DFT results

Crystal & Symmetry & Theory & Result \\
\hline
Mg7FeSi4O16 & P-1 & r2SCAN+U & rigidity modulus 80 GPa; E 199 GPa \\
A15 Nb$_3$Al(1 1 1) & No. 223 & r²SCAN & surface energy per unit area 2.16 J m⁻² \\
CuZn$_2$GaS$_4$ & No. 121 & r²SCAN & theoretical density 4.27 g/cm3; E$_{hull}$ (compound itself excluded from the hull) 3 meV atom⁻¹; E$_{coh}$ per atom 3.53 eV/atom \\
Zn$_8$O$_2$(AsO$_3$)(BO$_3$)$_2$(OH)$_3$ & No. 5 & r2SCANh & net magnetization 0.00 Bohr magnetons per atom \\